Calculated properties

Calculations on GaMe3 adsorbed on bare rutile GeO2(110) (coverage 0.93 per nm², reacted: split into GaC2H6 (on O) and CH3 (on Ge), 1 Ga-C bond opened) with RPBE-D3//r²SCAN+rVV10 (remark: not checked against measurements; depends on the slab's thickness; other products may be lower) yield an energy of reactive adsorption from the gas phase, negative for exothermic adsorption of -2.40 eV.
With HSE06 on r²SCAN geometries, we obtain for a Zn atom (bonded to 4 O at 1.92 to 2.00 Å) (the higher in coupling of 2 such) in amorphous In-Zn oxide (In:Zn = 1:5) (defect-free, quenched sample 5) (remark: such values missed their lab check; a learned potential made the glass) an electric quadrupole interaction constant C_Q(⁶⁷Zn) of 12.6 MHz.
With DD-RSH-CAM, we obtain for tantalum substituting for zinc (Ta_{Zn}) in ordered Mg0.125Zn0.875Se in F-43m, No. 216 (an ordered alloy, on the 4b site with 4 Se neighbours at a mean 2.47 Å) a ZPL energy for electron capture by the +2 charge state of 2.07 eV, a structural relaxation energy after a defect of charge +2 captures an electron of 0.30 eV, a mean phonon energy of the q → q − 1 electron-capture transition with q = +2 of 25 meV, a Huang–Rhys factor S (lower bound, electron capture, q = +2) of 11.9, a configuration-coordinate crossing-point barrier for electron capture by the +2 charge state of 2.60 eV and an E_em (radiative e⁻ capture, initial charge +2) of 1.77 eV.
With RPBE on r²SCAN geometries, we obtain for V migration by the vacancy mechanism in Mo3Al in Pm-3n (on Mo's site, paired with a vacancy of Mo) (remark: not checked against measurements; an upper bound; activation energies built on it missed their lab check) a migration barrier in all three dimensions of 3.05 eV and a highest transition-state energy among the impurity hops, referenced to the ground-state impurity–vacancy complex of 2.84 eV.
With PBEsol (partly with r²SCAN force constants) + T-matrix and Boltzmann transport, we obtain for iridium substituting for carbon (Ir_{C}) in 4H-carborundum (4H polytype, quasi-cubic (k) C site, charge -1, Ir relaxed off the site, no free-carrier scattering, 1e20 defects/cm³, averaged over directions) (remark: the same calculation in r2SCAN missed its lab check on dopants that give free carriers; the defect's scattering is probably a little low; from a small supercell, whose images affect the defect strongly) a LTC at 300 K with the defect modelled solely by changes in interatomic force constants of 216 W m⁻¹ K⁻¹.
With PBEsol ΔSCF on r²SCAN+rVV10 geometries, we obtain for a Ta atom (in C10H31N5Ta; bonded to 5 N, and to O of the surface) of reacted Ta(NMe2)5 (turned into C10H31N5Ta (with H from the slab, on O)) on hydroxylated monoclinic ZrO2(-111) surface (4.5 bridging OH/nm²) (coverage 0.75 per nm²) (remark: not checked against measurements; other products may be lower; less sure for a transition metal in a compound) a Ta 4f7/2 XPS shift relative to Ta bonded to 5 N in pentakis(dimethylamido)tantalum vapor of 0.05 eV.
With optB88-vdW//rev-vdW-DF2, we obtain for the reaction SiBrN(CH3)2* → SiN(CH3)2* + Br* on Si-terminated ZrSi2(021) (axes c < a < b) (remark: not checked against measurements) a ΔE_rxn (species adsorbed separately) of -0.74 eV.
Calculations on an O atom (bonded to 1 In and 2 Ga; 3.44 Å from the defect) at an O vacancy holding one H (charge -1; as H on metal; the missing O was bonded to 3 Ga; nearest metals Ga at 1.7 Å, Ga at 1.7 Å, Ga at 1.7 Å, Ga at 3.5 Å and Ga at 3.7 Å) in amorphous mixed oxide of indium, gallium and zinc in the atomic proportions 1:4:1 with r2SCAN (remark: such values missed their lab check; a learned potential made the glass; metals trap two of the electrons, and in HSE06 such forms are almost never as stable as charge +1) yield a nuclear quadrupole coupling constant C_Q of ¹⁷O of 5.14 MHz and an electric field gradient asymmetry parameter of 0.31.